WN (No. 221), iron diffusing interstitially
functional: r²SCAN
Bader charge of Fe (in the lowest state): 1.10 e
magnetic moment of Fe (in the lowest state): 0 μB
relaxation volume (in the lowest state): 5.7 Å³
shortest Fe-N distance (in the lowest state): 2.02 Å